Simulation summary

Within PET-MAD-S 1.6 (machine-learned potential), Y3SiGeF [P-4m2] (2 + 2 superlattice) is found to have a volume of 23.7 Å³/atom.

A 2D sheet of platinum(IV) selenide (180°-twisted bilayer with Se directly above non-interfacial Se) was studied in LDA, where its theoretical smallest direct gap equals 1.044 eV.

ZrTiWN3 [P3m1] was studied in r2SCAN, where its energy of formation equals -1.23 eV/atom.

Within optB88-vdW, Pb2Sn2S2TeSe [Pm] (3 + 3 superlattice) is found to have a volume of 30.1 Å³/atom.

ordered HfCo2Si0.5Ge0.5 [P4/mmm] (1/1 superlattice) was studied in PBEsol, where its density of states within about 0.4 eV of the Fermi level equals 0.775 states/eV per atom.

Within PBE, a 2D sheet of zirconium disulphide (two monolayers in the same orientation, sulfur above zirconium) is found to have an electron affinity of 5.55 eV.

Within rev-vdW-DF2, ordered Ta0.5Nb0.5SeTe [P3m1] (remark: doubtful: the average over energy may be far from the value at the Fermi level itself, and can even change the other way) is found to have a density of states within about 0.4 eV of the Fermi level of 0.753 states/eV per atom.

MoVS4 [P-6m2] was studied in r2SCAN (remark: doubtful: it includes the strain energy of another functional's geometry), where its energy of formation equals -1.03 eV/atom.

HfSnCl8 [P2] (1/1 superlattice) was studied in r²SCAN+D3(BJ), where its theoretical band gap equals 2.94 eV.

Cd4S2TeSe [Pm] (1 + 1 superlattice) was studied in PBEsol (remark: doubtful: the gap is so narrow that the bands may be inverted), where its mean electron mass equals 0.06 m_e.

ordered ScTa0.5Nb0.5O4 [Cmmm] (1/1 superlattice) was studied in SevenNet-l3i5+D3(BJ) (machine-learned potential), where its shear modulus (Hill average) equals 83.46 GPa and its Young's modulus (Hill average) equals 219.6 GPa.

Within PBE, RbLaHfZrO6 [Cm] (1/1 superlattice) is found to have a density of 6.772 g/cm³, a mean distance to the nearest neighbour of 2.200 Å, a lattice constant a of 5.910 Å, a lattice constant b of 5.863 Å, a lattice constant c of 8.352 Å and a β of the conventional cell of 90.02 °.

BaAl4 [I4/mmm] was studied in PBE+D4, where its density of states within about 0.4 eV of the Fermi level equals 0.283 states/eV per atom.

CoPt2Cu3 [P3m1] was studied in EAM (force field), where its bulk modulus equals 155 GPa.

A 2D sheet of SiSSe (two monolayers in the same orientation, selenium above sulfur) was studied in LDA+SOC (remark: doubtful: the gap is so narrow that the bands may be crossed or inverted), where its theoretical band gap equals 0.10 eV.

Within LDA, a 2D sheet of gallium monosulfide (180°-twisted bilayer with S in the hollow position) is found to have a theoretical band gap of 1.90 eV.

Within MACE-MPA-0 (machine-learned potential), WGeSi [I4mm] is found to have an energy of formation of -0.13 eV/atom.

Within r²SCAN+rVV10, a sheet of BP (two layers, parallel, B over a hollow) (remark: doubtful) is found to have an electron affinity of 4.25 eV.

Within r2SCAN, SrEuSi4 [I-4m2] is found to have a volume of 21.7 Å³/atom.

A 2D sheet of niobium(IV) sulfide (two monolayers in the same orientation, sulfur above niobium) was studied in PBE+D3(BJ), where its lattice constant a equals 3.305 Å, its mean distance to the nearest neighbour equals 2.468 Å, its height between the outermost atoms equals 9.066 Å and its spacing of the two layers' centres equals 5.930 Å.

A 2D sheet of bismuth sulphide (parallel-stacked bilayer, S on top of S) was studied in r²SCAN+D3(BJ), where its ionization energy equals 6.52 eV.

Within PBEsol, ordered Mg0.25Zn0.25Cd0.5Te [Pmm2] (2/2 superlattice) is found to have a density of 5.294 g/cm³, a mean distance to the nearest neighbour of 2.725 Å, a lattice constant a of 4.498 Å, a lattice constant b of 18.08 Å, a lattice constant c of 6.364 Å and a mean distance from Zn to its 4 nearest neighbours of 2.655 Å.

Within PET-OMAD-S (machine-learned potential), PbMgSe2 [P6_3mc] is found to have a volume of 31.7 Å³/atom.

Within MS2, a 2D sheet of cadmium dichloride (two monolayers in the same orientation, chlorine above cadmium) is found to have a theoretical band gap of 4.26 eV.

A 2D sheet of tungsten(IV) sulfide (parallel-stacked bilayer, S on top of S) was studied in PBE, where its electron affinity equals 3.83 eV.

Within r²SCAN+D3(BJ), a 2D sheet of SnSTe (parallel-stacked bilayer, Te on top of Te) is found to have a lattice constant a of 3.881 Å, a mean distance to the nearest neighbour of 2.729 Å, a height between the outermost atoms of 9.580 Å and a spacing of the two layers' centres of 6.348 Å.

Within PBE0@PBE, Y2TlInO2Se2 [Pmm2] (2/2 superlattice) is found to have a theoretical band gap of 1.46 eV.

A 2D sheet of stannic sulfide (bilayer, 180° twist, S on top of S) was studied in SevenNet-l3i5+D3(BJ) (machine-learned potential), where its binding energy of the two layers equals 0.207 J/m².

A 2D sheet of tantalum disulphide (bilayer, parallel stacking, S above subsurface S) was studied in PBE, where its density of states within about 0.2 eV of the Fermi level equals 0.488 states/eV per atom.

Within PBE, LuZr [P-6m2] (3 + 3 superlattice) is found to have a volume of 26.0 Å³/atom.

Within rev-vdW-DF2, ordered SnSe0.5S0.5 [P2_1/c] (2/2 superlattice) is found to have a mean distance from S to its 3 nearest neighbours of 2.686 Å and a mean distance from Se to its 3 nearest neighbours of 2.810 Å.

Within LDA, TaWSe4 [P-6m2] is found to have a density of states within about 0.4 eV of the Fermi level of 0.370 states/eV per atom.